Formula; Space group; Method; Remark; Formation energy [eV per atom]
Cd₂Ag₃CuSi₂Te₈; C2, No. 5; WC; doubtful: it includes the strain energy of another functional's geometry; 0.0